| crystal | space group | theory | excess enthalpy over a mechanical mixture of I-42m InGa3As4 and I-42m InAl3As4 [meV/atom] | highest Gamma-point phonon wavenumber of the calculated cell [cm^-1] |
|---|---|---|---|---|
| InAlGa2As4 | I-4, #82 | DFT (LDA) | 1.617 | 346.6 |